DFT results

- reidite (ZrSiO4), (001) surface, 13.3 Å film: DFT-PBE electron affinity 3.38 eV
- TiVGe2Si2 in F222, (110) surface, 10.3 Å film: DFT-PBEsol density of states within about 0.2 eV of the Fermi level 0.672 states/eV per atom